Computed values

Task: estimate the rev-vdW-DF2 result for adsorbed SiH$_4$ on tetragonal MoSi$_2$(112) (Si termination, 14.5 F/nm² preadsorbed) (lateral cell area: 1.24 nm²) (remark: the surface itself rearranges; the layer has a lower arrangement that the search missed; may include a further rebuilding of the surface).
Answer: longest Si-H bond length within the adsorbate 1.50 Å